r2SCAN+U gives Mn4 Na1 O8 (space group P4_1) (element: Na) an average binding energy per Na atom of 3.13 eV, an average voltage for full Na extraction of 3.13 V, a relative volume increase over the lattice with all sodium extracted of 3.9 %, a ΔE vs. competing phases (all Na extracted) of 8 meV atom⁻¹ and a maximum lattice strain upon complete sodium deintercalation of 1.5 %.